DFT results

At the r2SCAN+U level, K4FeCrO8 (space group Pmn2_1, #31) (remark: the magnetic order is undecided) shows a site magnetic moment (max.) of 1.43 μ_B, a saturation magnetic polarisation J_s of 0.10 T and an energetic preference for ferromagnetism over the lowest-lying alternative ordering of 0.0 meV per magnetic atom.
At the r2SCAN+rVV10 level, TlSn2As2 (0001) (space group R-3m, #166) shows a vacuum work function of 3.68 eV.
According to DD-r2SCANH with spin-orbit coupling, KBr2F (space group P-6m2, #187) has an energy by which the lowest direct gap exceeds the band gap with the DD-r2SCANH functional of 0.00 eV.
According to DFT (r2SCAN), HfSi2 (space group Pmmn) has a ρ of 7.97 g/cc, a decomposition energy ΔE_d (compound minus competing phases) of 46 meV/atom, an E_coh of 5.76 eV atom⁻¹ and a density of states at the Fermi level of 0.26 per eV per atom. Measurements on HfSi2 (C49, Cmcm) find a density of 8030 kg/m³.
According to hybrid DFT (HSE06), Rb3BiBr6 (space group R-3, #148) has a calculated minimum vertical gap between the valence and conduction bands of 4.45 eV.
At the DFT (r2SCAN) level, K7CuSc8Cl16F16 (100) (space group Fmm2, #42) shows an E_vac − E_VBM of 4.72 eV.
According to HSE06, with the vacuum from r2SCAN+rVV10, the (0001) surface of ilmenite-type TlSbO3 (space group R-3) has a HSE06 depth of the valence band maximum below the vacuum level of 5.42 eV and a HSE06 electron affinity of 2.16 eV.
According to PET-MAD, on a structure that it relaxed and DFT didn't, the (111) surface of LaRh2B2 (space group Fddd) has a MLIP adsorption energy E_ads of C at the MLIP-relaxed geometry of 1.83 eV.
At the r2SCAN+rVV10 level, the (0001) surface plane of chloromagnesite (MgCl2) shows a surface energy of 0.10 J/m2.
At the DFT code (r2SCAN) level, ZnTe, doped with 10^18.35 cm⁻³ As, grown at 950 °C with anion share 0.42 (remark: in holes, at the solubility limit) shows a log10 doping limit (cm⁻³) of 20.25.
At the DFT (r2SCAN) level, Ba3Y2O5Se (space group Pmm2, #25) shows an atomic volume of 20.4 Å³ per atom.
At the the study of a defect (r2SCAN+rVV10, against HSE06's band edges) level, As-site Ge (Ge_As) in K3BiAs6Se12 (space group P-3, #147) shows an energy of formation of the defect with the Fermi energy at the gap centre, in the growth limit that favours it of 0.45 eV.
At the DFT (PBE) level, the NC-Si-NH-Si(NH)(O)-F dimer configuration (ε = −1%) shows a strain and steric energy of 1.25 eV per dimer and an ionization potential of 5.84 eV.
According to DFT (r2SCAN), ScHfV2Si2 (space group P-3m1, #164) has a site magnetic moment (max.) of 1.98 μ_B, a saturation magnetic polarisation J_s of 0.00 T, an absolute spin polarisation at the Fermi level of 0.0 % and an energetic preference for ferromagnetism over the lowest-lying alternative ordering of -237 meV per magnetic atom.
According to r2SCAN+rVV10, CdTh(AsO4)2 (space group I-4m2, #119) has a hole effective mass in the heaviest direction of 4.29 m0, an energy separation to the next band at the valence band maximum of 0.16 eV, a minimum interband spacing to the next-higher band over near-edge electron states of 2.09 eV and a smallest energy separation to the next band among states near the valence band maximum of 0.01 eV.
At the DFT (r2SCAN) level, Cd2SiO4 (space group Fddd, #70) shows a calculated band gap E_g of 2.18 eV.
According to DFT (r2SCAN), Sr3La4Cu7O21 (space group R3, #146) has an atomic volume of 11.3 Å³ per atom.
At the r2SCAN+rVV10 level, ScTi2Sb (space group Cmcm, #63) (remark: the magnetic order is undecided) shows a site magnetic moment (max.) of 0.60 μ_B, a saturation magnetic polarisation J_s of 0.00 T, an absolute spin polarisation at the Fermi level of 0.0 % and an energetic preference for ferromagnetism over the lowest-lying alternative ordering of -3 meV per magnetic atom.
According to DFT (r2SCAN), orthorhombic SrSnO3 (space group Pnma, #62) has a ρ of 6.37 g/cc, a decomposition energy ΔE_d (compound minus competing phases) of -39 meV/atom and an E_coh of 5.20 eV atom⁻¹. As measured, it has a density of 6.56 g/cm³ (orthorhombic, powder, X-ray density).
According to DFT (r2SCAN), Y2Zr3IrPt2 (space group Cmcm, #63) has an atomic volume of 21.1 Å³ per atom.
According to r2SCAN+rVV10, Be(OH)2 (space group Cmc2_1, #36) has a ρ of 2.08 g/cc, a decomposition energy ΔE_d (compound minus competing phases) of 67 meV/atom and an E_coh of 4.64 eV atom⁻¹. When Be(OH)2 (P212121) is measured, the cohesive energy is 517.98 kcal/mol (single crystal, atomization enthalpy at 298.15 K). When Be(OH)2 (behoite, β, P212121) is measured, the density is 1.924 g/cm³ (298 K).
At the DFT (r2SCAN) level, Li2La3Rh7 (space group R-3m, #166) shows a net magnetic moment μ of 0.00 μ_B/atom.
At the HSE06+D3 level, LiIO3 (space group R-3, #148) shows an E_f of -0.85 eV atom⁻¹. When LiIO3 (P63) is measured, the formation enthalpy is -120.31 kcal/mol, or -1.0434 eV/atom (298 K).
According to DFT (r2SCAN), ordered USb0.5As1.5 (space group P-4m2, #115) has an E_f of -0.83 eV atom⁻¹.
At the VASP (PBEsol with hybrid band edges) level, Mg-doped (10^16 cm⁻³) cubic GaN alloyed with 24% cubic AlN and grown at 920 °C with an anion share of 1 shows an acceptor depth of 0.203 eV.
At the GW (G₀W₀@r2SCAN) level, diamond cubic Si shows a calculated band gap E_g of 1.33 eV. In the lab, it shows a band gap of 1.1 eV (bulk).
According to DFT (r2SCAN), Ni2RhZn2 (space group C2/m, #12) has a ρ of 9.59 g/cc, an E_coh of 3.69 eV atom⁻¹ and a density of states at the Fermi level of 0.705 per eV per atom.
According to DFT (PBE), CuZn3Te4 (space group P-43m) has an atomic volume of 28.4 Å³ per atom.
At the DFT (r2SCAN) level, interstitial H in TbAl2 (space group P6/mmm) (remark: 4f moments left out) shows a single-atom hydrogen binding energy in the host of 0.17 eV, a ΔV_rel(H_i) of 0.3 Å^3 and a H-induced change in net cell magnetic moment (one atom added) of 0.00 μ_B.
According to DFT (r2SCAN), Dy5Pd2Pt (space group Cmcm, #63) (remark: 4f moments left out) has a net magnetic moment μ of 0.00 μ_B/atom.
At the r2SCAN+rVV10 level, CuFe2S6 (100) (space group P2_1/c, #14) (no spin) shows a surface energy of 0.98 J/m2.
According to r2SCAN+rVV10, the (11-21) surface of Ti3Rh2In3 (space group P-62m) has a surface energy of 1.73 J/m2.